DFT results

formula, system, theory, remark, result
"Ir(111), with a quarter layer of O in fcc hollows (2×2)", "C atom (in C6H5CoO; bonded to H, 2 C and Co; one of 5 alike) of reacted CoCp(CO)2 (split into C6H5CoO (on Ir) and CO (on Ir)), coverage 0.98 per nm²", RPBE ΔSCF on r2SCAN+rVV10 geometries, "its lab check passed, but had no case like this; other products may be lower", "core-level C 1s binding energy (from the Fermi level, calibrated to one measured line) 284.24 eV"
Ru(0001) surface with a 1/4 ML p(2×2) oxygen adlayer in hcp hollow sites, "C atom (bonded to 3 C, and to 2 Ru of the surface) of intact adsorbed benzaldehyde, coverage 0.99 per nm²", RPBE ΔSCF on r2SCAN+rVV10 geometries, "its lab check passed, but had no case like this; a bond of the surface opens", "core-level C 1s binding energy (from the Fermi level, calibrated to one measured line) 284.37 eV"
OH-terminated amorphous SiO₂ (4.1 OH nm⁻²), "C atom (in a molecule with no bond to the surface; bonded to 3 H and C) of intact adsorbed EtSH, coverage 0.69 per nm²", PBEsol ΔSCF on r2SCAN+rVV10 geometries, "its lab check passed, but had no case like this; one small patch, and a learned potential made the glass; the surface is metastable, as it has a lower form", "core-level C 1s binding energy (from the vacuum level of the adsorbate-free surface, calibrated to one measured line) 290.05 eV"
(110) surface of molybdenum with a 2×1 superstructure of oxygen in threefold hollows at half-monolayer coverage, "C atom (bonded to 3 H and Si; one of 3 alike) of intact adsorbed SiMe3(OMe), coverage 0.89 per nm²", RPBE ΔSCF on r2SCAN+rVV10 geometries, "its lab check passed, but had no case like this; at best metastable, as a reacted form is lower", "core-level C 1s binding energy (from the Fermi level, calibrated to one measured line) 284.20 eV"
gaseous tetrakis(diethylamido)hafnium (Hf(NEt2)4), "C atom (bonded to 3 H and C; one of 8 alike), isolated molecule", r2SCAN ΔSCF on r2SCAN+rVV10 geometries, "its lab check passed, but lacked some of these elements", "core-level C 1s binding energy (from the vacuum level, calibrated to one measured line) 289.97 eV; core-level C 1s binding-energy shift (relative to C bonded to 4 H in gaseous CH4) -0.87 eV; initial-state part of the C 1s shift (relative to C bonded to 4 H in gaseous CH4) 0.11 eV; final-state (screening) part of the C 1s shift (relative to C bonded to 4 H in gaseous CH4) -0.98 eV"
surface-hydroxylated (0001) α-Al₂O₃ (areal density of bridging OH = 15.3 nm⁻²), "C atom (in C2H5Zn; bonded to 3 H and C) of the adsorbed product of the step O-H* + ZnEt2 → O-ZnEt* + C2H6, coverage 0.73 per nm²", HSE06 ΔSCF on r2SCAN+rVV10 geometries, "its lab check passed, but had no case like this; the product may have lower forms", "core-level C 1s binding energy (from the vacuum level of the adsorbate-free surface, calibrated to one measured line) 288.99 eV"
bare (111) surface of cubic bixbyite In₂O₃, "C atom (in C3H9Si; bonded to 3 H and Si; C-Si 1.88 Å) of the adsorbed product of the step SiMe3(NMe2) → SiMe3* + NMe2*, coverage 0.56 per nm²", r2SCAN ΔSCF on r2SCAN+rVV10 geometries, "its lab check passed, but had no case like this; the product may have lower forms", "core-level C 1s binding energy (from the vacuum level of the adsorbate-free surface, calibrated to one measured line) 289.56 eV"
"hydroxylated monoclinic HfO2(-111), with 2.3 terminal OH and 2.3 bridging OH per nm²", "C atom (in C10H24MoN3; bonded to 3 H and C; 3.7 Å above the adsorbate-free surface's top heavy atom; one of 3 alike) of the adsorbed product of the step O-H* + Mo(NtBu)2(NMe2)2 → O-Mo(NtBu)2(NMe2)* + HNMe2, coverage 0.76 per nm²", r2SCAN ΔSCF on r2SCAN+rVV10 geometries, "its lab check passed, but had no case like this; the product may have lower forms", "core-level C 1s binding energy (from the vacuum level of the adsorbate-free surface, calibrated to one measured line) 290.15 eV"
adsorbate-free β-Si₃N₄(0001), "C atom (bonded to 3 H and Al, and to Si of the surface; one of 2 alike) of intact adsorbed AlMe3, coverage 0.67 per nm²", PBEsol ΔSCF on r2SCAN+rVV10 geometries, "its lab check passed, but had no case like this; the surface is metastable, as it has a lower form; at best metastable, as a reacted form is lower", "core-level C 1s binding energy (from the vacuum level of the adsorbate-free surface, calibrated to one measured line) 290.35 eV"
H-terminated Si(100)-(2×1) (one H per dimer atom), "C atom (in C3H8N; bonded to 3 H and N) of the adsorbed product of the step Si-H* + Hf(NEtMe)4 → Si-NEtMe* + HfH(NEtMe)3, coverage 0.85 per nm²", HSE06 ΔSCF on r2SCAN+rVV10 geometries, the product may have lower forms, "core-level C 1s binding energy (from the vacuum level of the adsorbate-free surface, calibrated to one measured line) 290.20 eV"